{"compound": "N on O's site in amorphous InGaZnO4 of low density (4.75 g/cm³)", "system": "at an O site originally bonded to Ga at 1.86 Å, Ga at 1.89 Å, In at 2.23 Å", "method": "HISS", "remark": "a learned potential made the glass; not checked against measurements, and a related check on crystals missed; a single hole may be bound too weakly; one site in one model", "acceptor level (1-/0) below Ec [eV]": 1.49, "acceptor level (1-/0) above Ev [eV]": 2.11}
{"compound": "alpha-Al2O3", "space_group": "R-3c", "system": "Al_i defect, charge 0, spin 1/2, about C3 symmetry, nucleus: O with 4 Al at 1.83 to 2.02 Å, 3.67 Å from the atom with the most spin, mean of 3 alike", "method": "HSE06", "remark": "the state is in doubt", "smallest-magnitude principal value of the ¹⁷O hyperfine tensor [MHz]": -3.98, "¹⁷O principal hyperfine coupling constant (middle by magnitude) [MHz]": -4.00, "¹⁷O principal hyperfine coupling constant (largest in magnitude) [MHz]": -5.15, "core-polarization contribution to the ¹⁷O isotropic hyperfine coupling constant [MHz]": 0.15}
{"compound": "F_i defect in amorphous In-Ga-Zn oxide, cation ratio In:Ga:Zn = 1:2:1", "system": "fluoride site in the -1 state, F–cation distances 2.10 Å (Ga), 2.23 Å (In), 2.26 Å (In), EF at the CB edge, vs. ½F2", "method": "DD-PBE0", "remark": "a learned potential made the glass; not checked against measurements; one site in one model", "energy required to form the defect in charge state -1 [eV]": -3.59}
{"compound": "non-crystalline SiO2 with 4.1 surface OH groups per square nanometer", "system": "reaction O-H* + Hf(OtBu)4 → O-Hf(OtBu)3* + tBuOH (Hf(OtBu)4 = tetrakis(tert-butoxo)hafnium) at a full inhibitor layer of bis(dimethylamino)dimethylsilane (bound by SiMe2(NMe2)2 + H* → SiC4H12N* + C2H7N; 2.1 per nm²), in-plane cell area 1.45 nm², pressure of the gas 10 Pa", "method": "transition-state theory on optB88-vdW//r²SCAN+rVV10", "remark": "not checked against measurements; one patch of a glass that a learned potential made; the slab has a lower form; with estimated vibrations", "common logarithm of the rate coefficient for the reverse process (per second) at 250 °C": 6.4, "log10 of the reactive sticking probability at 250 °C": -13.0}
{"compound": "acetic acid adsorbed on Si(110), with one H on each top Si atom", "system": "coverage 0.80 per nm², intact", "method": "r²SCAN+rVV10", "remark": "at best metastable, as a reacted form is lower in r2SCAN+rVV10", "nearest nonbonded approach of adsorbate H to surface H [angstrom]": 2.05, "largest change in C-H bond length on adsorption [angstrom]": 0.006, "largest change in C-O bond length on adsorption [angstrom]": -0.003, "largest change in O-H bond length on adsorption [angstrom]": 0.003}
{"compound": "Al/Sc-terminated Al3Sc(111) with additional Al adatoms on top", "system": "in-plane cell area 1.16 nm²", "method": "rev-vdW-DF2", "remark": "lies above a mixture of thinner and denser layers in rev-vdW-DF2", "surface work function at 8.6 adsorbates/nm² [eV]": 4.12, "layer-averaged Bader charge of the adsorbates at a surface density of 8.6 nm⁻² [e]": -0.10, "surface work function at 10.3 adsorbates/nm² [eV]": 4.22, "layer-averaged Bader charge of the adsorbates at a surface density of 10.3 nm⁻² [e]": -0.08, "surface work function at 12.1 adsorbates/nm² [eV]": 4.29, "layer-averaged Bader charge of the adsorbates at a surface density of 12.1 nm⁻² [e]": -0.07}
{"compound": "O vacancy with 2 N replacing 2 neighboring O near the a-SiO2/a-InGaZnO4 interface (model 2)", "system": "d_int = 3.2 Å (in a-InGaZnO4, from interface #1)", "method": "HISS", "remark": "one site in one model; a metastable level in HSE06; the glass itself may hold the carrier; the defect moves or rebonds away from this site; includes a wider rearrangement of the stack; an unsure charge correction; the same calculation in HSE06 missed its lab check", "(+4/+3) charge transition level above the VBM of amorphous InGaZnO4 [eV]": 3.19}
{"compound": "Ag at the Σ13 (320)[001] symmetric tilt grain boundary in fcc Cu", "system": "substituting for Cu 2.7 Å from the boundary plane, one solute atom per 0.69 nm²", "method": "r2SCAN", "remark": "this method missed its lab check", "ΔE_seg (bulk Cu substitutional reference, negative = exothermic segregation) [eV]": -0.17}